Calculated properties

Compound, Symmetry, Method, Result
Ba3ErSb3, C2/c, r2SCAN+rVV10, electron density of states mass 0.57 m_e; effective density of conduction states at 300 K 1.1e+19 per cm³; distance to the next conduction band 0.41 eV; hole mass 0.22 m_e; hole density of states mass 0.23 m_e; effective density of valence states at 300 K 2.8e+18 per cm³
La2Ni3RuAs4, P-4m2, r2SCAN, states at the Fermi level per eV per atom of its element (La 5d) 0.27; states at the Fermi level per eV per atom of its element (La 4f) 0.058; states at the Fermi level per eV per atom of its element (Ni 3d) 0.25; states at the Fermi level per eV per atom of its element (Ru 4d) 0.72; states at the Fermi level per eV per atom of its element (As 4s) 0.022; states at the Fermi level per eV per atom of its element (As 4p) 0.17
La2Ir4GaSi3, P-4m2, r2SCAN, mean interband ε2 from 800 to 2500 nm 29
CuCdPtO4, Imma, r2SCAN, electron mass (along a) 4.3 m_e; electron mass (along b) 5.2 m_e; electron mass (along c) 6.5 m_e
Na3HfF8, Cmcm, r2SCAN, volume 15 Å³/atom
Cs3Br2Cl, Immm, r2SCAN with spin–orbit coupling, valence spin splitting 0.00 meV; valence spin splitting coefficient α 0.00 eV Å; conduction spin splitting 0.00 meV; conduction spin splitting coefficient α 0.00 eV Å
Y4FeSb, C2/c, r2SCAN, largest spin moment within a sphere 2.54 μB
Sc4AsPTe2, P2/m, r2SCAN, mean Bader charge (Sc) 1.62 e; mean Bader charge (As) -1.86 e; mean Bader charge (P) -2.00 e; mean Bader charge (Te) -1.31 e